Calculations on the complex formed by an aluminum substitutional on scandium and an aluminum substitutional on scandium in cubic scandium oxide (charge +1, C1 symmetry, atom: the defect's Al with the longer distance to its nearest O, with 6 O as neighbours) with r²SCAN yield an on-site force constant along the stiffest axis (all other atoms fixed) of 17.6 eV/Å², an on-site force constant along the intermediate principal axis (all other atoms fixed) of 13.0 eV/Å² and a minimum principal value of the onsite force-constant tensor Φ_ii (all other atoms clamped) of 9.92 eV/Å².
Calculations on the complex formed by a silicon substitutional on zirconium and a germanium substitutional on zirconium in monoclinic zirconia in P2₁/c (charge +1, C1 symmetry, atom: the defect's Si, with 4 O as neighbours) with r²SCAN yield an on-site force constant along the stiffest axis (all other atoms fixed) of 44.2 eV/Å², an on-site force constant along the intermediate principal axis (all other atoms fixed) of 37.3 eV/Å² and a minimum principal value of the onsite force-constant tensor Φ_ii (all other atoms clamped) of 28.3 eV/Å².
Calculations on the complex formed by an oxygen vacancy and a silicon substitutional on yttrium in cubic yttrium oxide (charge +1, C1 symmetry, atom: the defect's Si, with 3 O as neighbours) with r²SCAN yield an on-site force constant along the stiffest axis (all other atoms fixed) of 23.2 eV/Å², an on-site force constant along the intermediate principal axis (all other atoms fixed) of 21.1 eV/Å² and a minimum principal value of the onsite force-constant tensor Φ_ii (all other atoms clamped) of 16.6 eV/Å².
Calculations on the complex formed by a nitrogen vacancy and an aluminum substitutional on silicon in beta-silicon nitride in P6₃/m (charge -1, Cs symmetry, atom: the defect's Al, with 3 N as neighbours) with r²SCAN yield an on-site force constant along the stiffest axis (all other atoms fixed) of 22.6 eV/Å², an on-site force constant along the intermediate principal axis (all other atoms fixed) of 16.9 eV/Å² and a minimum principal value of the onsite force-constant tensor Φ_ii (all other atoms clamped) of 11.9 eV/Å².